Computed values

Q: What does DFT-r2SCAN give for a Rh substitutional in Ti (titanium) (space group P6<sub>3</sub>/mmc)?
A: The atomic magnetic moment of rhodium is 0 μ_B, the trace of the relaxation volume tensor is -6.1 Å³ and the shortest Rh-Ti interatomic distance is 2.79 Å.